Computed values

Formula; Functional; Interfacial distance [Å]
Al3Sc(111)/BeAl2O4(100) (olivine type); r²SCAN+rVV10; 1.86
Ir(111) on ZnO(10−10) (wurtzite structure); r²SCAN+rVV10; 2.18